Calculated properties

Compound, Case, Method, Result
"(Li, B) co-doped layered hexagonal ZnO with 4.17% Li and 4.17% B on the cation sites, layers held flat", "stress-free, one quasi-random Zn44Li2B2O48 cell", r²SCAN+rVV10, effective coordination of Zn atoms 4.1; mean bond length around Zn 1.998 angstrom; effective coordination of Li atoms 3.5; mean bond length around Li 1.937 angstrom; effective coordination of B atoms 3.0; mean bond length around B 1.418 angstrom
"Zn-W co-doped m-ZrO2 (P21/c), 6.25 cat% Zn and 6.25 cat% W", "stress-free, one quasi-random Zr28Zn2W2O64 cell", r²SCAN+rVV10, effective coordination of Zn atoms 4.8; mean bond length around Zn 2.071 angstrom; effective coordination of Zr atoms 6.6; mean bond length around Zr 2.137 angstrom; effective coordination of W atoms 6.3; mean bond length around W 1.966 angstrom
zinc blende ZnO with Si on 2.08% of the cation sites and compensating vacancies on 2.08% of the cation sites, "stress-free, one quasi-random Zn46SiO48 cell", r²SCAN+rVV10, effective coordination of Zn atoms 3.9; mean bond length around Zn 1.963 angstrom; effective coordination of Si atoms 4.0; mean bond length around Si 1.652 angstrom; effective coordination of O atoms 3.8; mean bond length around O 1.942 angstrom
monoclinic (P21/c) ZrO2 with Zn on 6.25% of the cation sites and Mo on 6.25% of the cation sites, "stress-free, one quasi-random Zr28Zn2Mo2O64 cell", r²SCAN+rVV10, effective coordination of Zn atoms 4.8; mean bond length around Zn 2.067 angstrom; effective coordination of Zr atoms 6.6; mean bond length around Zr 2.137 angstrom; effective coordination of Mo atoms 5.9; mean bond length around Mo 1.952 angstrom